First-principles data

According to optB86b-vdW, Ti2HfPb3O9 (space group P-3m1) has an electron effective mass m* of 0.70 m0.